Q: What does RPBE//rev-vdW-DF2 give for the surface reaction Ru(acac)2(ads) + O(ads) → Ru(CH3C(O)CHC(CH2)O)(acac)(ads) + OH(ads) on Ru(10-15) (acac: acetylacetonate) (remark: the barrier may be too low, as DFT didn't follow the whole path)?
A: The activation energy Ea (reference: reactants adsorbed separately) is 1.67 eV.

Task: estimate the optB88-vdW//rev-vdW-DF2 result for the reaction NiCp(NO)* → Ni(cyclo[CCHCHCHCH])(NO)* + H* on Al/Ni-terminated NiAl(110) (remark: the same calculation in rev-vdW-DF2 missed its lab check).
Answer: intrinsic activation energy of the surface step, from the adsorbed reactant 1.66 eV and transition-state level on the energy profile, with the gas-phase reactant as zero -0.57 eV

Task: estimate the rev-vdW-DF2 result for Ir(EtCp)(cod) adsorbed on Al/Ir-terminated IrAl(110) precovered with 4.5 Al per nm² (1.79 nm² cell, cod: 1,5-cyclooctadiene).
Answer: net QTAIM charge on the adsorbate -2.08 e, adsorbate-induced work function change -0.45 eV and highest harmonic wavenumber of the adsorbate 3104 cm⁻¹

Q: What does harmonic transition-state theory on RPBE//rev-vdW-DF2 give for the reaction RhF4* → RhF3* + F* on Al/Rh-terminated RhAl(110) (remark: further bonds break past the saddle)?
A: The lg(k_fwd/s⁻¹) at 200 °C is 11.9, the lg(k_fwd/s⁻¹) at 300 °C is 12.3, the lg(k_fwd/s⁻¹) at 400 °C is 12.6 and the log10 of the reverse rate constant in s⁻¹ at 300 °C, per site at unit coverages is 13.0.

Q: What does B2GP-PLYP-D3(BJ)//ωB97X-D3(BJ) give for the gas-phase dissociative ionization e⁻ + ZnCl(NiPr2) → Zn(NiPr2)⁺ + Cl + 2 e⁻ (remark: not checked against measurements; a ground state's spin is unsure)?
A: The reaction threshold energy from thermochemistry at 0 K is 11.57 eV.

Q: What does r²SCAN+rVV10 give for Gd-doped zinc-blende Ga0.75Sc0.25N (16.7% of cations replaced) (stress-free, one quasi-random Ga28Sc12Gd8N48 cell)?
A: The V per cation is 26.23 Å3.

Q: What does r²SCAN give for a Ga atom (neighbours O at 1.81, 1.84 and 1.92 Å; H at 1.57 Å; nearest metal Zn at 2.94 Å; 1.57 Å from the defect) at an O vacancy holding one H (charge -1; as H on metal; the missing O was bonded to 2 Ga and 1 Zn; nearest metals Ga at 1.4 Å, Zn at 1.5 Å, Ga at 2.1 Å, Zn at 3.1 Å and Ga at 3.3 Å) in amorphous oxide of Ga and Zn in the atomic ratio 2:1 (remark: such values missed their lab check; a learned potential made the glass; metals trap two of the electrons, and in HSE06 such forms are almost never as stable as charge +1)?
A: The ⁷¹Ga quadrupolar coupling constant C_Q is -22.7 MHz and the EFG asymmetry parameter η is 0.69.

Q: What does r²SCAN+rVV10 give for Sn(NMe2)4 adsorbed on amorphous SiO2 with 4.1 Si-CH3 per nm² (coverage 0.69 per nm², intact) (remark: one small patch, and a learned potential made the glass)?
A: The minimum nonbonded N(ads)···H(surf) distance is 2.39 Å, the largest Sn-N bond length change upon adsorption is -0.017 Å, the largest C-H bond length change upon adsorption is 0.012 Å and the largest C-N bond length change upon adsorption is -0.010 Å.

Task: estimate the CCSD(T)//ωB97X-D3(BJ) result for the gas-phase dissociative electron attachment e⁻ + SiMe2Cl → SiMeCl + CH3⁻ (remark: not checked against measurements).
Answer: reaction threshold energy from thermochemistry at 0 K 2.30 eV

Q: What does r²SCAN molecular dynamics give for the C primary knock-on atom (PKA) in carborundum (SiC) (F-43m) (bonded to 4 Si, 184-atom cell at 0 K, kicked along [-0.08 -1 -0.75], 33° from pointing at a bonded neighbour, on a line that passes 0.5 Å from the C atom 3.0 Å ahead, one trajectory after a recoil of 29.7 eV)?
A: The final N_vac(C) is 0.00, the final N_vac(Si) is 0.00, the number of surviving interstitials, off-site atoms and antisites is 1, the like-atom replacement count is 1 and the final PKA distance d_final from its starting site is 2.9 Å.

Task: estimate the r²SCAN+rVV10 result for SiH(NMe2)3 adsorbed on bare TiN(100) (coverage 0.86 per nm², intact) (remark: this method missed its lab check).
Answer: adsorption energy E_ads (negative = exothermic) -1.38 eV

Q: What does r²SCAN+rVV10 give for one He atom in a-ZrSiO4 (at one cell's bottleneck, in a ring of 3 Zr, 2 Si and 5 O atoms, centred 1.99 Å from the nearest atom of the undisturbed glass, closest contact He to O 2.15 Å, at the transition state) (remark: a learned potential made the glass)?
A: The net Bader charge of the helium atom is -0.03 e, the max. glass-atom displacement is 0.17 Å and the glass-network distortion energy ΔE_dist is 0.13 eV.

Task: estimate the DD-RSH-CAM result for Cd at the La position in hexagonal lanthanum sesquioxide (remark: a further charge may be stable; this method missed its lab check).
Answer: highest stable charge q 1 e and lowest stable charge state -3 e

Q: What does HSE06 give for Na at the Hf position in baddeleyite-type hafnium(IV) oxide (net spin 1 μB at charge -2 and 0 μB at charge -3) (remark: one charge is never the lowest (negative U); from an extrapolated curve; such barriers missed their lab check, and real ones can be far lower)?
A: The activation barrier for capture of an electron at charge -2, Marcus model is 1.34 eV.

Q: What does ωB97M-V//ωB97X-D3(BJ) give for the gas-phase dissociation TaPhF4⁻ → TaF4 + Ph⁻ (remark: not checked against measurements)?
A: The dissociation energy (T = 0 K) is 3.61 eV.

Q: What does r²SCAN+rVV10 give for La-substituted Al0.67Sc0.33N in the rocksalt structure (La cation-site fraction 2.08%) (stress-free, one quasi-random Al31Sc16LaN48 cell) (remark: not checked against measurements)?
A: The lattice constant a is 4.252 Å.

Q: What does HISS give for O-deficient site (V_O) with 2 H added, close to the a-HfO2/a-InGaZn4O7 interface (5.4 Å into the amorphous HfO2 from interface 1) (remark: one site in one model; the defect moves or rebonds away from this site; a lower structure may be missing; the passivant doesn't stay bonded at the defect; not checked against measurements)?
A: The passivation energy with respect to molecular H2 for EF at midgap of amorphous InGaZn4O7 (exothermic < 0) is -3.55 eV.

Q: What does r²SCAN+rVV10 give for one Xe atom in organosilicate glass (SiCOH) with two methyl groups to three Si (modelled as Si27C18O45H54) (at one cell's bottleneck, centred 1.8 Å from the nearest atom of the undisturbed glass, closest contact Xe to H 2.89 Å, at the transition state) (remark: the glass is a bond-switching model; the top is approximate, as no saddle converged)?
A: The highest harmonic frequency from the guest-only partial Hessian is 70 cm⁻¹ and the 2nd highest harmonic frequency of the guest (host atoms fixed) is 60 cm⁻¹.

Task: estimate the DLPNO-CCSD(T)/CBS//B3LYP-D4 plus ωB97M-V/SMD solvation result for the reaction Si(SiH3)2(OH)-SiH3 + F⁻ (Si-Si cleavage, aqueous, Si cluster model) (3 further explicit waters, etchant at 1 mol/L, associative path) (remark: this method missed its lab check).
Answer: free energy of activation ΔG_act (25 °C, max. rise from reactants or any prior minimum) 74.4 kJ mol⁻¹ and base-10 logarithm of the per-bond Eyring rate in s⁻¹ at 25 °C and an etchant concentration of 1 mol L⁻¹ -0.2

Task: estimate the HSE06 result for tetragonal Hf0.5Zr0.5O2 in P42/nmc with Gd at 6.25% and Ga at 6.25% of the cation sites and O vacancies at 3.12% of the O sites for charge neutrality (stress-free, one quasi-random Hf14Zr14Gd2Ga2O62 cell) (remark: not checked against measurements; 4f levels left out).
Answer: computed band-gap energy (counting any defect levels) 5.68 eV

Q: What does optB88-vdW//rev-vdW-DF2 give for Al(N(CH3)2)Cl_ads → Al(N(CH3)2)_ads + Cl_ads on RuAl(100) (Al termination) (remark: this method puts whole depositions too far uphill)?
A: The ΔEr (each adsorbed species calculated separately) is 0.20 eV.

Q: What does HSE06 ΔSCF on r²SCAN geometries give for a Ga atom (with a share of the trapped electrons; neighbours O at 1.98, 1.99 and 2.02 Å; nearest metal Zn at 2.50 Å; 1.62 Å from the defect) at an O vacancy holding one H (charge -1; as H on metal; the missing O was bonded to 1 In, 1 Ga and 2 Zn; nearest metals Zn at 1.4 Å, Ga at 1.6 Å, Zn at 2.3 Å, In at 2.4 Å and Ga at 3.4 Å) in amorphous InGaZnO_x (In/Ga/Zn molar ratio 1/3/2) (remark: not checked against measurements; a learned potential made the glass; it may ionize in a larger cell; metals trap two of the electrons, and in HSE06 such forms are almost never as stable as charge +1; without the cell's charged background, about 0.2 eV higher per unit of positive charge)?
A: The Ga 2p binding energy relative to the average for gallium in the defect-free film is -0.60 eV.

Task: estimate the r²SCAN+rVV10 result for Cl adsorbed on clean GaAs(110), coverage 17.7 nm⁻² (1.35 nm² cell) (remark: a rebuilt layer, which a real surface needn't reach; from a provisional projection).
Answer: mean ICOHP per Cl-Ga bond, added Cl with 1 Ga neighbors -6.63 eV and mean chlorine–gallium bond order (ICOBI) for added chlorine bound to 1 Ga 0.88

Q: What does scalar-relativistic LDA give for the isolated neutral C–Mg diatomic system (lowest electronic state found, head-on collision, by centre-of-mass energy) (remark: not checked against measurements)?
A: The r_min(E = 1 eV) is 1.516 Å, the r_min(E = 3 eV) is 1.422 Å, the r_min(E = 10 eV) is 1.211 Å, the r_min(E = 30 eV) is 0.918 Å, the r_min(E = 100 eV) is 0.640 Å and the r_min(E = 300 eV) is 0.4468 Å.

Task: estimate the PBE0-D3(BJ) result for gaseous ScCp2(OEt).
Answer: permanent electric dipole moment 0.58 D, HOMO energy, E_HOMO -6.12 eV, computed HOMO-LUMO energy gap 4.86 eV, vibrational zero-point energy 625.4 kJ mol⁻¹, S°_298 504 J/(mol K) and harmonic frequency of the mode with the highest IR intensity 1204 cm⁻¹

Task: estimate the HSE06 on r²SCAN geometries result for an O atom (neighbours Ga at 1.84 Å (which has 3 O), Zn at 1.99 Å (4 O), In at 2.06 Å (6 O); 3.07 Å from the defect) at an O vacancy holding one H (charge 0; as H on metal; the missing O was bonded to 1 Ga and 2 Zn; nearest metals Ga at 1.8 Å, Zn at 1.9 Å, Zn at 2.1 Å, Zn at 2.8 Å and Zn at 3.8 Å) in amorphous InGaZnO4 with a low mass density of 5.24 g cm⁻³ (remark: not checked against measurements; a learned potential made the glass; it may ionize in a larger cell; this form is never the stable one in HSE06).
Answer: ¹⁷O isotropic hyperfine coupling constant -65.0 MHz, ¹⁷O hyperfine coupling Axx (smallest-magnitude principal value) -45.0 MHz, intermediate-magnitude principal value of the ¹⁷O hyperfine tensor -46.0 MHz and principal ¹⁷O HFCC (largest in magnitude) -103 MHz

Q: What does r²SCAN give for interfacial B at coincident Ir(111)/Ti(0001) (most stable site, one solute atom per 1.02 nm², matched at 16:13 surface cells, rotated by 13.9°, Ti strained by 2.7% and 2.7%) (remark: an idealized interface, with no sites tried inside the Ti; the interface's composition is only metastable)?
A: The shortest B–Ir interatomic distance involving the solute is 2.10 Å, the shortest B–Ti interatomic distance involving the solute is 2.28 Å and the Voronoi cell volume of the B solute is 11.2 Å3.

Q: What does r²SCAN-D4//PBE0-D3(BJ) give for the gas-phase reaction [Ti(SMe)4]2 → 2 Ti(SMe)4 (remark: not checked against measurements)?
A: The ΔH_diss at 298 K is 113.7 kJ mol⁻¹.

Task: estimate the r²SCAN+rVV10 result for the etch step (*N)2(*NH)Si(CH3) + H2O(g) → (*N)2Si(CH3)(OH)···*NH2 (H2O adding across the Si-N back bond (to *NH)) on (0001) surface of β-Si3N4 terminated by NH2 (6.0 nm⁻²) and NH (6.0 nm⁻²) (1.50 nm² cell).
Answer: zero-point energy term ΔZPE in the reaction barrier from the adsorbed state -0.08 eV, ZPE correction to the transition-state energy relative to the separated reactants 0.02 eV, zero-point energy term in the adsorption energy of the pre-reaction complex 0.1 eV and ΔE_ZPE for forming the product from the separated reactants 0.16 eV

Q: What does HSE06 on r²SCAN geometries give for In replacing Si at the 90° Lomer dislocation in elemental silicon (Si) (Fd-3m) (Burgers vector 1/2⟨110⟩, line along ⟨110⟩, glide plane (001), core structure: 5/7 ring, one defect per 15.4 Å of line) (remark: not checked against measurements; the crystal between the cell's cores is strongly sheared)?
A: The most stable charge state at the dislocation core with the Fermi level at mid-gap is -1 e, the lowest-formation-energy charge state in the bulk crystal, EF at midgap is -1 e and the Fermi level above the bulk VBM at which the defect in the bulk changes between charge states 0 and -1 is 0.13 eV.

Task: estimate the optB88-vdW//rev-vdW-DF2 result for Cp adsorbed on Si-terminated CoSi2(111) precovered with 2.0 Co(Cp) per nm² (1.49 nm² cell) (remark: the same calculation in rev-vdW-DF2 missed its lab check on clean surfaces; the clean surface's cell may differ in width).
Answer: coverage-induced change in adsorption energy from the clean surface (positive if weaker) 0.10 eV

Q: What does PBEsol give for cubic rhodium monosilicide (P2_13) (r2SCAN structure)?
A: The G/A (ballistic) across (001) is 0.0976 ×10¹⁵ S/m², the G/A (ballistic) across (110) is 0.100 ×10¹⁵ S/m² and the G/A (ballistic) across (111) is 0.102 ×10¹⁵ S/m².